First-principles data

* 2H-WS2 (P63/mmc) substitutionally doped with vanadium to 7.7×10²⁰ cm⁻³ (4.17% of the tungsten sites), bulk layered crystal, periodic array of neutral dopants, at the undoped r2SCAN+rVV10 lattice, no spin-orbit coupling: LAK on r²SCAN+rVV10 geometries (remark: not checked against measurements) energy shift of the top of the valence band on doping, with the cores of the host atoms lined up 0.099 eV, unfolded spectral weight of the valence band maximum 97 %, atom-projected weight of V at the valence band edge EV 7.9 %, ΔE_CBM (doped minus undoped, host cores aligned) 0.038 eV, spectral weight retained by the conduction band edge 98 %, V-projected weight of the conduction-band edge 2.9 %